First-principles data

* dissociative electron capture by gaseous MoBr4 to give MoBr3 + Br⁻: B2GP-PLYP-D3(BJ)//ωB97X-D3(BJ) (remark: not checked against measurements) 0 K thermochemical limit for the reaction -0.17 eV
* amorphous SiO2 bearing 4.1 OH groups per square nanometer, C atom (in C3H7AlO; bonded to H, O and 2 C) of the adsorbed product of the step O-H* + O-AlMe(OiPr)* → (O)2Al(OiPr)* + CH4 (earlier: AlMe2(OiPr) monomer binds at O-H and loses Me as CH4), surface coverage 0.69 nm⁻²: r2SCAN ΔSCF on r2SCAN+rVV10 geometries (remark: not checked against measurements; one small patch, and a learned potential made the glass; the surface is metastable, as it has a lower form; the product may have lower forms) C 1s CLS (zero at C attached to H, O and 2 C in gas-phase Me2AlOiPr) 0.59 eV, initial-state part of the C 1s shift (relative to C bonded to H, O and 2 C in gaseous AlMe2(OiPr)) 1.05 eV, final-state (screening) part of the C 1s shift (relative to C bonded to H, O and 2 C in gaseous AlMe2(OiPr)) -0.46 eV
* diamond (C), substitutional chlorine dopant (Cl_C), charge +1, spin 1, about C2v symmetry: PBEsol on HSE06 geometries sum of C atomic spin populations 1.71 electrons, sum of Cl atomic spin populations 0.29 electrons
* TiN (Fm-3m, #225), isolated 1.83 nm thick (111) slab, 15-atomic-layer slab with two Ti-terminated surfaces: RPBE on rescaled r2SCAN geometries (remark: not checked against measurements) energy per atom relative to the bulk crystal at 0 K (excess atoms referenced to Ti metal) 0.101 eV atom⁻¹, 0 K surface excess energy per nominal area with a metallic Ti reservoir for off-stoichiometric atoms 1.53 J/m^2
* amorphous InGaZnO_x (In/Ga/Zn molar ratio 4/1/1), O atom (neighbours In at 2.08 Å (which has 6 O), In at 2.12 Å (5 O), In at 2.13 Å (5 O)), no defects, quench #3, broadening = 1 eV, energy calibrated to expt. ZnO peak: LAK with a full core hole on r2SCAN geometries (remark: not checked against measurements; a learned potential made the glass) oxygen K-edge photoabsorption cross section at peak 1 of 3 0.94 Mb, maximum cross-section σ_max of O K-edge absorption peak 2 of 3 0.64 Mb, oxygen K-edge X-ray absorption cross section at peak 3 of 3 0.40 Mb
* [Cu(SO3)(H2O)]⁻(aq), linear, singlet, ligand bound by 1 S; ligand, in any protonation state: sulfite: ωB97M-V/SMD//B3LYP-D4 with no outer waters E(HOMO) -8.386 eV, LUMO energy (may be a diffuse state) 0.663 eV, solvation energy ΔE_solv in implicit solvent -452.4 kJ/mol, electric dipole moment μ (centre-of-mass origin) 21.18 D
* gas-phase reaction MoCl5 + SiF(OSiH3)3 → MoCl4F + SiCl(OSiH3)3, second reactant: a molecular model of a fluoride; surface modeled: silica: ωB97M-V//ωB97X-D3(BJ) (remark: not checked against measurements) enthalpy of the doublet transition state relative to the separated reactants at 298 K 73.8 kJ/mol
* low-density a-InGaZnO4 model with ρ = 4.75 g·cm⁻³, Zn atom (bonded to 4 O; 3.49 Å from the defect) at interstitial H (charge +1; as a hydroxyl; nearest metals Ga at 2.5 Å, In at 2.8 Å, In at 2.9 Å, In at 3.0 Å and In at 3.0 Å): HSE06 on r2SCAN geometries (remark: such values missed their lab check; a learned potential made the glass; includes a lasting rearrangement of the glass) ⁶⁷Zn quadrupolar coupling constant C_Q 17.0 MHz
* methylated silica glass (SiCOH) with three Si atoms for every two methyl groups (simulation cell Si27C18O45H54), reaction Si-CH3 + H2O → Si-OH + CH4 of one molecule with one Si-CH3 bond, TS structure, single representative site, starting from Si-C length 1.84 Å, attacked Si coordination 3 O + 1 C, leaving C coordination 3 H + 1 Si, angles at C of 110, 111 and 111 deg to the bond: r2SCAN+rVV10 (remark: the glass is a bond-switching model) Bader atomic charge Q of the attacked silicon centre 3.20 e, q_Bader(leaving C) -0.58 e, partial charge (Bader) on the molecule's O -1.40 e, Bader charge of the transferred hydrogen 0.56 e
* cadmoselite (CdSe), tungsten dopant on a cadmium site (W_Cd): DD-RSH-CAM (remark: unreliable, as a larger cell changes the relaxation energy greatly) mean phonon energy ħω for hole capture at q = +1 22 meV
* cubic Y2O3, silicon dopant on an yttrium site (Si_Y), most stable geometry for each charge state: DFT-r2SCAN (remark: not checked against measurements) lowest eigenvalue of the elastic dipole tensor in charge state -1, with the Fermi level at the VBM (positive for lattice expansion) -7.4 eV, intermediate principal value of the elastic dipole tensor (positive = expansive) for charge state -1, Fermi level at the VBM -4.1 eV, largest principal value of the elastic dipole tensor in charge state -1 with the Fermi level at the VBM (positive for lattice expansion) 9.7 eV
* InMe3 adsorbed on 4H-SiC(0001), with one OH on each top Si atom, coverage 1.02 per nm², intact: r2SCAN+rVV10 (remark: an idealized termination) slab deformation energy 0.11 eV, adsorbate distortion energy 0.09 eV, interaction term of the adsorption energy, with adsorbate and surface in their deformed geometries -0.89 eV, ΔEc,nl on adsorption (nonlocal dispersion term) -0.37 eV
* SiO2/Si(110) interface, Si atom (bonded to 1 H at 1.52 Å, 1 O at 1.72 Å and 3 Si at 2.36 to 2.44 Å; bonded to the added H; 0.4 Å into the Si from the interface) at interstitial H (charge -1; 0.1 Å into the Si from the interface) in a stack: HSE06 ΔSCF (remark: atoms' shifts narrowly missed their lab check; one small model of the interface; the frozen core made Si's shifts 12% too large in test molecules) Si 2p core-level shift relative to the mean binding energy inside defect-free Si -0.10 eV
* indium gallium oxide (amorphous, 3 In per 1 Ga), Ga atom (with a share of the trapped electrons; neighbours O at 1.86, 1.88 and 1.94 Å; nearest metal In at 2.66 Å; 1.47 Å from the defect) at an O vacancy (charge 0; the missing O was bonded to 3 In and 1 Ga; nearest metals Ga at 1.5 Å, In at 1.8 Å, In at 2.4 Å, In at 3.3 Å and Ga at 3.3 Å): DFT-r2SCAN (remark: not checked against measurements; a learned potential made the glass; with the core hole its sign may differ) Ga 1s binding energy shift without final-state effects, relative to the Ga average in the defect-free film 0.23 eV, Ga 1s binding energy shift in the initial-state approximation, relative to the same atom without the defect 0.12 eV
* gas-phase reaction Hf(CH3)2Cp2 → Hf(cyclo[CCHCHCHCH])(CH3)Cp + CH4: ωB97M-V//PBE0-D3(BJ) (remark: not checked against measurements) reaction enthalpy ΔrH at T = 298 K 228.6 kJ/mol
* O(2×1)/Mo(110) with threefold-hollow adsorption at θ_O = 0.5, surface Mo atom (bonded to O and 10 Mo, and to C of the adsorbate; 1.0 Å below the adsorbate-free surface's top heavy atom; one of 2 alike) beside reacted Mo(CO)6 (split into C5MoO5 (on Mo and O) and CO (on Mo)), surface coverage 0.89 nm⁻²: r2SCAN+rVV10 (remark: other products may be lower) Mo-O bond distance 2.07 Å, minimum Mo–Mo bond length 2.61 Å, largest bond length d(Mo–Mo) 3.31 Å, bond length between surface Mo and adsorbate C 2.01 Å
* β-Si3N4(0001) (NH2: 6.0 nm⁻², NH: 6.0 nm⁻²), band of the antisymmetric deformation of CH3 bonded to N (4 modes per cell) at the reacting site after the step N-H* + SiMe2(NMe2)2 → N-SiMe2(NMe2)* + HNMe2, 1.5 nm² supercell: rev-vdW-DF2 (remark: such values missed their lab check in r2SCAN+rVV10; the product may have lower forms) intensity-weighted harmonic frequency ΣI_iω_i/ΣI_i 1442 1/cm
* unsupported 8-cation-layer (101) slab cleaved from ferroelectric o-HfO2 (Pca21), c-axis polarization, NH-for-O substitution on both sides of the slab (3 per side, cell area 36 Å²): one-shot HSE06 on r2SCAN+rVV10 orbitals and geometries (remark: not checked against measurements; it may have no barrier to the lower form; sensitive to the arrangement of H; only metastable) Δ(E_vac − E_VBM) relative to the bare film (bulk VBM, mean of the two faces) -0.88 eV
* fluorinated α-Al2O3(0001) with 15.3 F/nm², reaction Al(NMe2)* + 2 F* → Al vacancy + AlF2(NMe2)(g) at a top Al atom (originally bonded to 3 O and 3 F), surface unit cell of 1.37 nm²: ωB97M-V//r2SCAN+rVV10 (remark: not checked against measurements) ΔE_des of the etch product 3.67 eV
* Hf adatom on a free-standing 1T-SnS2 monolayer with a nearest-neighbour S divacancy across the layer, one vacancy in the top and one in the bottom face, adatom at its adsorption site, supercell with 46 sheet atoms: HSE06+rVV10 on r2SCAN+rVV10 geometries highest occupied level relative to vacuum on the atom side -6.31 eV, E_LUMO − E_vac (atom side) -4.70 eV
* [TaO(OH)3(H2O)2](aq) + NH2OH(aq) = [Ta(NH2O)(OH)4(H2O)](aq) + H2O, ligand, in any protonation state: hydroxylamine: LC-ωPBE-D3(BJ)/SMD//B3LYP-D4 with no outer waters (remark: not checked against measurements, and ωB97M-V/SMD's mean absolute error on binding constants is 8.1 log units) base-10 logarithm of the equilibrium constant at 25 °C 7.1
* the gas-phase dissociative ionization e⁻ + SiHFBrI → SiFBrI + H⁺ + 2 e⁻: PBE0-D3(BJ)//ωB97X-D3(BJ) (remark: not checked against measurements) 0 K thermochemical limit for the reaction 17.23 eV
* w-Al0.75Sc0.25N:Gd with Gd at 16.7% of cation sites, cell relaxed to zero stress, single Al28Sc12Gd8N48 SQS, all units switched together via the layered hexagonal phase: r2SCAN+rVV10 (remark: not checked against measurements) polarization switching barrier 142.2 meV per formula unit, ΔE(reversed − initial), same dopant site occupancy -2.9 meV per formula unit
* In-N bond breaking by H3PO4(aq) in InN modeled as an In(OH)2(H2O)-NH2 cluster, microsolvated by 3 extra waters, 1 mol/L etchant, metal binds the entering ligand first: PBE0-D3(BJ)/SMD//B3LYP-D4 (remark: this method missed its lab check; includes the metal's uptake of water; the metal may hold too few waters) Gibbs free energy of the reactant complex relative to the separated reactants at 25 °C -41.9 kJ/mol, relative Gibbs energy of TS1 (In-O formation, 25 °C, separated reactants taken as zero) -31.2 kJ/mol, ΔG of the intermediate vs. separated reactants (bond intact, new ligand other than H2O on the metal, 25 °C) -68.8 kJ/mol, ΔG(isolated reactants → transition state 2) for cleavage of the In–N bond at 25 °C -9.0 kJ/mol, Gibbs free energy change from the separated reactants to the product complex at 25 °C -51.7 kJ/mol
* the reaction RuCl(CO)* → RuCl* + CO* on Ru(0001): harmonic transition-state theory on rev-vdW-DF2 (remark: this method missed its lab check on barriers) log10(k1/s⁻¹), forward step, T = 200 °C 7.9, log10(k1/s⁻¹), forward step, T = 300 °C 8.9, log10(k1/s⁻¹), forward step, T = 400 °C 9.5, common logarithm of the rate constant of the back reaction in s⁻¹ per site, at 300 °C and unit coverages 8.6
* α-AlF3, tungsten interstitial (W_i): DFT-HSE06 (remark: a lower state may be missing; spin-orbit coupling matters here, and is left out; less sure for a partly filled d or f shell; the host's gap may be too narrow; this method missed its lab check) trap level Et − Ev (3+/4+) 1.91 eV, trap depth Ec − Et (3+/4+) 8.62 eV, trap level Et − Ev (2+/3+) 4.12 eV, trap depth Ec − Et (2+/3+) 6.42 eV, trap level Et − Ev (+/2+) 6.74 eV, trap depth Ec − Et (+/2+) 3.80 eV
* polar orthorhombic (Pca21) Hf0.5Zr0.5O2 with Ga on 6.25% of the cation sites and compensating vacancies on 1.56% of the O sites, (111) film at +2% biaxial strain, one quasi-random Hf15Zr15Ga2O63 cell, single domain, axis 1 the long one and 3 along the polarization as counted from fluorite: DFT-PBEsol (remark: not checked against measurements) elastic constant C11 258 GPa, elastic constant C22 339 GPa, elastic constant C33 359 GPa, elastic constant C23 110 GPa, elastic constant C13 72 GPa, elastic constant C12 86 GPa
* Al(N(CH3)2)2(acac)/RhAl(110) (Al/Rh-terminated), acac: acetylacetonate: r2SCAN+rVV10//rev-vdW-DF2 (remark: the same calculation in rev-vdW-DF2 missed its lab check) binding energy to the surface (negative if bound) -2.69 eV, formation energy E_f with respect to solid aluminum and gaseous CH4, H2O, NH3 and H2 5.20 eV
* perovskite SrTiO3:Hf (1 Hf_Ti per 4 f.u.), P1 phase, (001) film epitaxially constrained to the SrMoO3 lattice, pseudocubic axes a ≤ b, single domain at constant strain and 0 K: DFT-PBEsol (remark: the same calculation in r2SCAN+rVV10 missed its lab check; for one orientation of the dopants; the cell is polar, so this may be a frozen ferroelectric's response; omits the quantum motion that keeps real SrTiO3 non-polar) average static dielectric constant 69.3, out-of-plane static dielectric constant 51.1, static κ along the a axis 74.9, static permittivity in the b direction 81.9, total (ionic + electronic) dielectric constant in the c direction 51.1
* wurtzite GaN co-doped with Zn (8.33% of cation sites) and Ti (8.33% of cation sites), (0001) film, in-plane biaxial strain +2%, a single quasi-random Ga40Zn4Ti4N48 configuration: r2SCAN+rVV10 mean basal-plane Born effective charge of N (⊥ c) -2.71 e, average Born effective charge of N along the c axis -2.89 e
* SiClI2 adsorbate on the silicon-terminated (111) face of TiSi2 in the C54 structure: rev-vdW-DF2 net Bader charge of the adsorbate -0.48 e, ΔΦ_ads at an area of 1.36 nm² per adsorbate 0.46 eV, largest harmonic frequency of the adsorbed species 443 1/cm
* AlTi (P4/mmm, #123), phosphorus diffusing interstitially, in the (001) plane, where transport is slowest: RPBE + harmonic transition-state theory on rescaled r2SCAN geometries and vibrations (remark: not checked against measurements; run without spin, though r2SCAN would give the crystal moments; most of the impurity would be trapped at vacancies, so a measured diffusivity would be lower) log10 diffusivity (m²/s, T = 100 °C) -27.0, log10 diffusivity (m²/s, T = 400 °C) -17.5, log10 diffusivity (m²/s, T = 800 °C) -13.0, activation energy for diffusion from the Arrhenius slope at 400 °C 1.59 eV, log₁₀ of the diffusivity prefactor in m²/s at 400 °C -5.6